Formula  Symmetry  System  Method  Remark  Heat of formation [eV per atom]  observed
orthorhombic Cs<sub>2</sub>S<sub>3</sub>  Cmc2<sub>1</sub>, No. 36  -  PW91  doubtful: it includes the strain energy of another functional's geometry  -0.84  -
trigonal Ir<sub>2</sub>AgMn<sub>9</sub>N<sub>3</sub>  P-3m1, No. 164  -  SevenNet-l3i5 (machine-learned potential)  -  -0.18  -
monoclinic ordered NbAs<sub>0.5</sub>P<sub>0.5</sub>  Pc, No. 7  -  GGA-PBEsol  -  -0.92  -
hexagonal ZnTe  P6<sub>4</sub>22, No. 181  -  MACE-MPA-0 (machine-learned potential)  -  -0.34  ZnTe (F-43m): formation enthalpy = -28.1 kcal/mol (298 K)
tetragonal ordered ZrSi<sub>1.5</sub>Ge<sub>2.5</sub>  I-4m2, No. 119  -  r²SCAN  -  0.23  -
monoclinic NbTaDy<sub>2</sub>O<sub>8</sub>  P2, No. 3  -  MACE-MPA-0 (machine-learned potential)  -  -3.37  -
In4NP2As  R3m  -  PET-OMat-S+D3(BJ) (machine-learned potential)  -  -0.02  -
TaSe2  P63/mmc  -  SevenNet-l3i5 (machine-learned potential)  doubtful: it includes the strain energy of another functional's geometry  -0.79  -
monoclinic Co<sub>2</sub>ZrHfMg<sub>3</sub>Ba<sub>2</sub>  Pm, No. 6  -  r²SCAN  doubtful: it includes the strain energy of another functional's geometry  0.21  -
monoclinic MoSTe  Cm, No. 8  2D sheet, 1-layer-thick film  r²SCAN  doubtful: it includes the strain energy of another functional's geometry  -0.63  -
chalcopyrite SnZnP<sub>2</sub>  -  -  PET-OMAD-S (machine-learned potential)  -  -0.18  formation enthalpy = -86.6 kJ/mol
orthorhombic Sb<sub>2</sub>S<sub>3</sub>  Pnma, No. 62  -  r²SCAN+D3(BJ)  doubtful: it includes the strain energy of another functional's geometry  -0.37  formation enthalpy = -36 kcal/mol, or -0.312 eV/atom (298 K)